{"compound": "Ni:HfO₂ in the antipolar Pbca phase, 3.12 cation% Ni, with compensating V_O on 1.56% of O sites", "system": "σ = 0, single SQS configuration, Hf₃₁NiO₆₃", "method": "r²SCAN+rVV10", "volume/cation [Å³]": 32.88, "net cell spin moment with initial moments aligned parallel [Bohr magnetons]": 2}
{"compound": "clean Mo(110) surface", "system": "N atom (bonded to 3 C, and to Mo of the surface) of intact adsorbed NMe3, surface coverage 0.89 nm⁻²", "method": "RPBE ΔSCF on r²SCAN+rVV10 geometries", "remark": "its lab check passed, but had no case like this", "N 1s core-level binding energy (CLBE, Fermi-level reference, aligned to one measured peak) [eV]": 400.39}
{"compound": "rearranged form of bare monoclinic HfO2(001), after replacing 0.9 O per nm² by S", "system": "1.05 nm² surface cell", "method": "r²SCAN+rVV10", "remark": "from a provisional projection", "baseline mean ICOHP per surviving Hf–O back bond, prior to modification, surface Hf that goes on to bond 1 added S [eV]": -5.12, "mean ICOHP per intact Hf–O back bond in the modified surface, surface Hf carrying 1 added S [eV]": -5.21}
{"compound": "the gas-phase reaction GeMe3(NC4H8) → GeMe3 + NC4H8", "system": "NC4H8: pyrrolidino", "method": "a collision-limit estimate on ωB97M-V//PBE0-D3(BJ)", "remark": "not checked against measurements", "upper-limit estimate of log10(k∞ / s⁻¹) at T = 200 °C": -14.7, "upper-limit estimate of log10(k∞ / s⁻¹) at T = 300 °C": -8.7, "upper-limit estimate of log10(k∞ / s⁻¹) at T = 400 °C": -4.4}
{"compound": "gas-phase reaction AlMe2(SiMe3) → AlMe2 + SiMe3", "method": "a collision-limit estimate on ωB97M(2)//PBE0-D3(BJ)", "remark": "not checked against measurements", "upper-limit estimate of log10(k∞ / s⁻¹) at T = 200 °C": -14.0, "upper-limit estimate of log10(k∞ / s⁻¹) at T = 300 °C": -8.5, "upper-limit estimate of log10(k∞ / s⁻¹) at T = 400 °C": -4.6}
{"compound": "SrTiO₃ crystallized in a perovskite lattice", "system": "(001) film at +2% biaxial strain, space group Ima2, pseudocubic axes a ≤ b", "method": "PBEsol on r²SCAN+rVV10 geometries", "remark": "not checked against measurements", "a-axis Born effective charge averaged over the Sr atoms [e]": 2.58, "⟨Z*bb⟩ of Sr [e]": 2.58, "⟨Z*cc⟩ of Sr [e]": 2.51, "a-axis Born effective charge averaged over the Ti atoms [e]": 6.17, "⟨Z*bb⟩ of Ti [e]": 6.17, "⟨Z*cc⟩ of Ti [e]": 7.09}
{"compound": "In-Zn-O in the amorphous phase (In:Zn at. ratio 1:1)", "system": "Zn atom (bonded to 4 O; 3.76 Å from the defect) at an O vacancy holding one H (charge -1; as H on metal; the missing O was bonded to 3 In and 1 Zn; nearest metals In at 1.7 Å, In at 2.3 Å, In at 2.5 Å, In at 2.5 Å and Zn at 3.5 Å)", "method": "HSE06 on r²SCAN geometries", "remark": "such values missed their lab check; a learned potential made the glass; it may ionize in a larger cell; metals trap two of the electrons, and in HSE06 such forms are almost never as stable as charge +1", "⁶⁷Zn quadrupolar coupling constant C_Q [MHz]": 26.0}
{"compound": "Si-doped tetragonal HfO₂ (P42/nmc) with 6.25% of the cation sites substituted", "system": "+1% biaxial strain relative to the polar phase's (111) plane, lowest-energy orientation for this phase, one Hf₃₀Si₂O₆₄ SQS cell", "method": "LDA", "remark": "not checked against measurements; the tetragonal cell is distorted, and is tetragonal only on average", "⟨ε∞⟩": 5.04}
{"compound": "hydrogen-terminated 4H-SiC(0001) surface with bilayer-high steps", "system": "band of the bend of CH bonded to three Si (2 modes per cell) at the reacting site before the step H* + H* → H2(g) (at an atom of a step's edge and the lower terrace's nearest (C-H and Si-H); with very narrow terraces), cell area 2.6 nm²", "method": "PBEsol", "intensity-weighted mean harmonic frequency [cm^-1]": 926}
{"compound": "Ir₄Si₅", "space_group": "P2₁/m", "method": "RPBE//rev-vdW-DF2", "remark": "not checked against measurements", "ΔGf(200 °C), harmonic approximation [eV/atom]": -0.649, "ΔGf(300 °C), harmonic approximation [eV/atom]": -0.649, "ΔGf(400 °C), harmonic approximation [eV/atom]": -0.649}
{"compound": "beta-Si3N4", "space_group": "P63/m", "system": "Se on N's site, charge +1, on the N site with 3 Si at 1.73 to 1.74 Å", "method": "r2SCAN", "remark": "such values missed their lab check", "N 1s binding-energy shift from the defect-free crystal in the initial-state approximation (average of 2 atoms 2.7 Å from the defect center) [eV]": 0.51, "N 1s binding-energy shift from the defect-free crystal in the initial-state approximation (average of 2 atoms 2.9 Å from the defect center) [eV]": 0.41, "N 1s binding-energy shift from the defect-free crystal in the initial-state approximation (average of 2 atoms 3.0 Å from the defect center) [eV]": 0.61, "initial-state chemical shift of the nitrogen 1s binding energy for one atom 3.1 Å from the centre of the defect, referenced to the perfect lattice [eV]": 0.61, "N 1s binding-energy shift from the defect-free crystal in the initial-state approximation (average of 2 atoms 3.4 Å from the defect center) [eV]": 0.69, "initial-state chemical shift of the nitrogen 1s binding energy for one atom 4.4 Å from the centre of the defect, referenced to the perfect lattice [eV]": 1.60}
{"compound": "Cu(110) with one Cu atom 3.7 Å below the surface replaced by Mn", "method": "rev-vdW-DF2", "vertical offset of Mn above the highest atoms of the clean substrate [Å]": -3.72, "deviation of the manganese atom from the regular lattice position [Å]": 0.02, "shortest Mn–Cu distance [Å]": 2.56, "Mn Bader charge [e]": 0.54, "change in the slab's magnetic moment [μB]": 3.7, "Δr_max (host atoms) [Å]": 0.05}
{"compound": "molybdenum disilicide (MoSi₂)", "space_group": "I4/mmm", "system": "C11b phase, strained along the (001) normal, no lateral cell relaxation", "method": "r2SCAN", "remark": "past the first instability in r2SCAN", "volumetric strain at a tensile strain of 12% [%]": 12.0, "volumetric strain at a tensile strain of 15% [%]": 15.0, "volumetric strain at a tensile strain of 18% [%]": 18.0, "volumetric strain at a tensile strain of 21% [%]": 21.0}
{"compound": "a-InGaZnO₄ at a low density of 4.75 g/cm³", "system": "Ga atom (bonded to 4 O; 3.09 Å from the defect) at interstitial H (charge -1; as a hydroxyl; nearest metals Ga at 2.3 Å, Zn at 2.4 Å, In at 2.6 Å, Zn at 2.9 Å and In at 3.0 Å)", "method": "HSE06 on r²SCAN geometries", "remark": "such values missed their lab check; a learned potential made the glass; metals trap two of the electrons, and in HSE06 such forms are almost never as stable as charge +1; the sign means little, as η is near 1", "⁷¹Ga NMR quadrupolar coupling parameter C_Q [MHz]": 14.5}
{"compound": "amorphous In-Ga oxide (In:Ga = 2:1)", "system": "Ga atom (bonded to 5 O at 1.82 to 2.19 Å), defect-free, quenched sample 1", "method": "LAK on r²SCAN geometries", "remark": "such values missed their lab check; a learned potential made the glass", "⁷¹Ga NMR quadrupolar coupling parameter C_Q [MHz]": 24.8}
{"compound": "surface reaction SiClN(C(CH₃)(NCH₃))(CH₃)(ads) → SiN(C(CH₃)(NCH₃))(CH₃)(ads) + Cl(ads) on δ-Ni₂Si(100) (Ni termination, b < a < c setting)", "method": "harmonic transition-state theory on RPBE//rev-vdW-DF2", "remark": "the surface itself rearranges", "log10 of the rate constant of the forward reaction in s⁻¹ at 200 °C": 10.9, "log10 of the rate constant of the forward reaction in s⁻¹ at 300 °C": 11.1, "log10 of the rate constant of the forward reaction in s⁻¹ at 400 °C": 11.3, "log10 of the backward rate constant in site⁻¹ s⁻¹ at 300 °C and unit coverages": 8.9}
{"compound": "binding of the C₆H₄N₃⁻ anion to [Cu(H₂O)₆]²⁺ yielding [Cu(C₆H₄N₃)(H₂O)₄]⁺ + 2 H₂O in water", "system": "ligand, in any protonation state: benzotriazole", "method": "PBE0-D3(BJ)/SMD//B3LYP-D4 with no outer waters", "remark": "the same calculation in ωB97M-V/SMD missed its lab check; the method's mean absolute error on like measurements is 8.8 log units", "common logarithm of the equilibrium binding constant at 25 °C": 13.3}
{"compound": "amorphous Ga-Zn oxide (Ga:Zn = 2:1)", "system": "Ga atom (bonded to 4 O; 3.79 Å from the defect) at an O vacancy (charge +2; the missing O was bonded to 2 Ga and 1 Zn; nearest metals Zn at 2.6 Å, Ga at 2.9 Å, Ga at 3.0 Å, Ga at 3.1 Å and Ga at 3.2 Å)", "method": "r2SCAN", "remark": "such values missed their lab check; a learned potential made the glass", "⁷¹Ga NMR quadrupolar coupling parameter C_Q [MHz]": -16.1, "quadrupolar asymmetry parameter ηQ": 0.81}
{"compound": "water-solvated [Ta(C₃H₆NO₃)(OH)₄] complex", "system": "octahedral, singlet, ligand bound by 1 alcohol O and 1 carboxyl O, protonated at amine N; ligand, in any protonation state: L-serinate", "method": "ωB97M-V/SMD//B3LYP-D4 with no outer waters", "net atomic charge of tantalum from intrinsic atomic orbitals [e]": 1.97, "intrinsic atomic orbital charge on the L-serinate ligand [e]": -0.24, "mean q_IAO per OH ligand [e]": -0.43, "max q_IAO(H) [e]": 0.412}
{"compound": "the reaction Ru(PhEt)(chd)* → Ru(PhEt)* + chd* on Ru(0001) precovered with 10.1 H per nm²", "system": "1.59 nm² cell, PhEt: ethylbenzene, chd: 1,3-cyclohexadiene", "method": "harmonic transition-state theory on rev-vdW-DF2", "remark": "this method missed its lab check on clean surfaces' barriers; the search may have missed a lower arrangement of the layer; only an estimate, as no saddle converged; may be too fast, as any rise to the separated fragments isn't counted", "log10 of the rate constant of the forward reaction in s⁻¹ at 200 °C": -23.6, "log10 of the rate constant of the forward reaction in s⁻¹ at 300 °C": -16.8, "log10 of the rate constant of the forward reaction in s⁻¹ at 400 °C": -12.0, "log10 of the reactive sticking coefficient at 300 °C, neglecting site blocking by the layer": -20.9}
{"compound": "polar orthorhombic Hf₀.₂₅Zr₀.₇₅O₂ (space group Pca2₁)", "system": "zero external stress, one special quasi-random Zr₂₄Hf₈O₆₄ cell, domain-wall-free switching with interchange of the spacer and polar layers", "method": "r2SCAN", "remark": "not checked against measurements; another path to the same state is lower", "polarisation switching barrier [meV per formula unit]": 73.9}
{"compound": "a-InGaZnO (In:Ga:Zn = 2:1:1)", "system": "Ga atom (bonded to 5 O; 3.74 Å from the defect) at an O vacancy holding one H (charge -1; as H on metal; the missing O was bonded to 2 Ga and 1 Zn; nearest metals Ga at 1.7 Å, Ga at 1.9 Å, Zn at 2.4 Å, Ga at 2.6 Å and Ga at 3.7 Å)", "method": "r2SCAN", "remark": "such values missed their lab check; a learned potential made the glass; the structure isn't a minimum in HSE06; metals trap two of the electrons, and in HSE06 such forms are almost never as stable as charge +1", "⁷¹Ga NMR quadrupolar coupling parameter C_Q [MHz]": 6.3, "quadrupolar asymmetry parameter ηQ": 0.81}
{"compound": "surface-hydroxylated (0001) α-Al₂O₃ (areal density of bridging OH = 15.3 nm⁻²)", "system": "F atom (in F4HMoO; bonded to Mo; accepting an H bond from O; one of 3 alike) of the adsorbed product of the step O-MoF5* + H2O → O-MoF4(OH)* + HF (earlier: MoF6 binds at O-H and loses F as HF), surface coverage 0.73 nm⁻²", "method": "r²SCAN ΔSCF on r²SCAN+rVV10 geometries", "remark": "not checked against measurements; the product may have lower forms; less sure, as electrons probably drifted into a level that the hole pulls down", "F 1s core-level shift with respect to Mo-bound F in gaseous MoF₆ [eV]": -3.63, "final-state term of ΔBE(F 1s) vs. gas-phase MoF₆ (reference F bonded to Mo) [eV]": -0.98}
{"compound": "gaseous ZrCpMe", "system": "name: (cyclopentadienyl)(methyl)zirconium", "method": "binary-encounter-Bethe (BEB) theory on Hartree-Fock orbitals with an ωB97M-V threshold", "remark": "not checked against measurements; Hartree-Fock's electronic state may differ from DFT's", "total electron-impact ionization cross section at the peak [Å²]": 19.7, "electron kinetic energy at the ionisation cross-section peak (E_peak) [eV]": 68}
{"compound": "RuCl(CO)₂ + CO dissociation channel of the isolated RuCl(CO)₃ molecule", "method": "B2GP-PLYP-D3(BJ)//ωB97X-D3(BJ)", "remark": "not checked against measurements", "BDE at 0 K [eV]": 1.24}
{"compound": "cubic yttrium oxide", "space_group": "Ia3̄", "system": "F_O-Vac_O pair, charge +1, atom: O with 4 Y at 2.22 to 2.32 Å, 2.9 Å from the defect", "method": "PBEsol ΔSCF on r²SCAN geometries", "remark": "such values missed their lab check", "O 1s binding energy shift with respect to the pristine bulk [eV]": 0.40}
{"compound": "amorphous SiO2 with 4.1 OH per nm²", "system": "reaction O-H* + O-Ru(EtCp)* → (O)2Ru* + EtCpH (later ligand exchange; following O-H* + Ru(EtCp)(dmpd) → O-Ru(EtCp)* + Hdmpd; the grafted Ru is bonded to one O and one OH of the surface; dmpd = 2,4-dimethylpentadienyl), 1.45 nm² cell", "method": "r²SCAN+rVV10", "remark": "may be largely strain; one patch of a glass that a learned potential made", "interatomic distance of the newly created Ru-O bond in the reaction product [Å]": 1.89}
{"compound": "the gas-phase dissociative ionization e⁻ + WCl5(OH) → WCl4(OH) + Cl⁺ + 2 e⁻", "method": "ωB97M-V//ωB97X-D3(BJ)", "remark": "not checked against measurements", "minimum energy thermochemically required for the reaction at 0 K [eV]": 14.87}
{"compound": "N-vacancy defect near the interface between Si₃N₄ and Si(111)", "system": "at a depth of 3.6 Å in amorphous Si₃N₄ from interface 2, 3-fold coordinated by Si", "method": "HSE06", "remark": "one site in one model; includes a wider rearrangement of the stack; the carrier is trapped on other atoms nearby; its rebonding leaves an atom further out short of a bond; not converged with the cell's size; this method missed its lab check", "U_eff (q = +2) [eV]": -0.39, "U_eff (q = +1) [eV]": 1.76, "U_eff (q = 0) [eV]": -0.41}
{"compound": "h-boron nitride", "space_group": "P6₃/mmc", "system": "C_B defect, at the measured lattice, charge 0, spin 1/2, about C3v symmetry, nucleus: C with 3 N at 1.41 Å, part of the defect and with the most spin", "method": "r²SCAN on HSE06 geometries", "remark": "in a test radical the isotropic part was over 25% off the all-electron value", "A_iso(¹³C) [MHz]": 158, "b(¹³C) (where A∥ = a + 2b) [MHz]": 72.1}
{"compound": "TiN", "space_group": "Fm-3m", "system": "Mo migration by the interstitial mechanism", "method": "HSE06 on r²SCAN geometries", "remark": "not checked against measurements; a hybrid on so coarse a k-mesh is unreliable in a metal", "Em (3D) [eV]": 1.32}
{"compound": "PdAsSe", "space_group": "P2₁3", "system": "structure optimized with r2SCAN", "method": "r²SCAN + spin-orbit coupling", "mean Fermi velocity vF [×10⁵ m/s]": 4.41}